DFT results

PBEsol run on PdSe2 [Pa-3], +1.5% biaxial strain in the (001) plane (remark: doubtful: the k-mesh, or the interpolation on it, may be too coarse) finished: shortest Se nearest-neighbour distance = 2.451 Å
r2SCAN+D3(BJ) run on RuSe2 [C2/m] finished: shortest Se nearest-neighbour distance = 2.359 Å, distance from selenium to the furthest atom in its first coordination sphere = 2.566 Å
PBEsol run on Ba2PbSnSe3S [Pm] finished: shortest Se nearest-neighbour distance = 2.893 Å, distance from selenium to the furthest atom in its first coordination sphere = 3.262 Å
r²SCAN run on Rb2SeCl4IBr [I4mm], under +2.25% shear between [100] and [001] finished: shortest Se nearest-neighbour distance = 2.422 Å, distance from selenium to the furthest atom in its first coordination sphere = 2.760 Å